| Formula | Space group | Method | Computed min. direct gap [eV] |
|---|---|---|---|
| Ge₂Hf₂NiPt | No. 160 | DFT (PBEsol) | 1.260 |